With MACE-MPA-0+D3(BJ) (machine-learned potential), we obtain for a freestanding sheet of 1T-hafnium disulfide in P-3m1 (3 layers) a cleaving energy of 0.37 J/m².

Calculations on indium-site tin (next to 1 P and 3 Sb) in ordered InP0.5Sb0.5 in R3m (25% Sn) with PBEsol yield a N(E) within ~0.4 eV of EF of 0.328 states/eV per atom.

With PBEsol, we obtain for a neutral platinum-site vacancy in PtNiCuAl2 in P3m1 (30-atom cell) a N(E) within ~0.4 eV of EF of 0.451 states/eV per atom.

Calculations on a freestanding sheet of rhombohedral bismuth(III) selenide in R-3m (3 layers) with PBE0@PBE yield a CBM depth below vacuum of 4.78 eV.

With SevenNet-l3i5 (machine-learned potential), we obtain for Ru2CoNi3Al6 in Cmmm an atomic volume of 12.6 Å3/atom.

With PBEsol, we obtain for the (010) surface of NbW in Cmmm (20.5 Å film) (remark: doubtful: it includes the strain energy of another functional's geometry) a surface energy per unit area of 3.02 J/m².

Calculations on neutral hydrogen at an interstitial site in ordered Zn0.25Cd0.75Se in P-43m (32-atom cell) with PBE yield a calculated width of the largest electronic gap close to EF of 0.604 eV and a calculated energy separation between the highest filled and lowest empty states of 0.000 eV.

With WC, we obtain for a neutral germanium-site vacancy in ordered CoGe0.25Si0.75 in R3 (32-atom cell) (remark: doubtful: the moment doesn't fit the electron count, so bands are partly filled on this k-mesh) a net μ_spin per cell of 2.892 Bohr magnetons and a maximum local spin moment of 0.292 Bohr magnetons.

With PBEsol, we obtain for the (010) surface of In5NP3As in Imm2 (6.1 Å film) a CBM depth below vacuum of 4.69 eV.

With PBEsol, we obtain for the (11-20) surface of ScIn3C3 in P-6m2 (9.5 Å film) a vacuum work function of 3.60 eV.

With PW91, we obtain for the (100) surface of In2AlP3 in I-4m2 (4.1 Å film) a CBM depth below vacuum of 3.51 eV.

Calculations on ruthenium-site iron in a sheet of RuOCl2 (under -1% of biaxial strain in its plane, 25% Fe) with RPBE (remark: doubtful: the k-mesh, or the interpolation on it, may be too coarse) yield a vacuum work function of 6.19 eV.

Calculations on SnGe2O6 in C2 with PBE yield a ΘD (elastic) of 263.6 K.

Calculations on MgAu2PbSn2 in R3m with r2SCAN+SOC yield a N(E) within ~0.4 eV of EF of 0.384 states/eV per atom.

Calculations on the (11-20) surface of ordered Ga0.25Al0.75N in R-3m (7.3 Å film) with PBE yield an ionization energy of 4.56 eV.

Calculations on a neutral sulfur-site vacancy in zinc sulphide (ZnS) in I-4m2 (under -1% of biaxial strain in the (001) plane, 32-atom cell) with HSE06@PBE yield a calculated width of the largest electronic gap close to EF of 2.998 eV and a calculated energy separation between the highest filled and lowest empty states of 2.998 eV. As measured, undoped ZnS (zincblende, F-43m) has a band gap of 3.68 eV (300 K).

With r2SCAN+D3(BJ), we obtain for a freestanding sheet of PAsO4 in Pnma (1 layer) a cleaving energy of 0.92 J/m².

Calculations on Hf2ZrSnS8 in C2/m with PBEsol (remark: doubtful: it includes the strain energy of another functional's geometry) yield a ΔEf of -1.25 eV/atom.

With LDA, we obtain for CoIr3Si4 in Pm a ΔEf of -0.70 eV/atom.

With PBEsol, we obtain for Ti substituting for Hf in C15 HfW2 in Fd-3m (1 in 8) a N(E) within ~0.4 eV of EF of 0.452 states/eV per atom.

With PBEsol, we obtain for carbon-site boron in HfNbC2 in R-3m (1 in 14) a N(E) within ~0.4 eV of EF of 0.302 states/eV per atom.

With r2SCANh, we obtain for Li2VO3 in Cc a magnetization M of 0.17 μB per atom.

Calculations on Ga substituting for Al in alpha-Al2O3 in R-3c (1 in 16) with PBEsol (remark: doubtful: it includes the strain energy of another functional's geometry) yield a substitution energy E_sub of 2.99 eV.

Calculations on MoTaS2Se2 in P-6m2 with PBE (remark: doubtful) yield a N(E) within ~0.4 eV of EF of 0.391 states/eV per atom.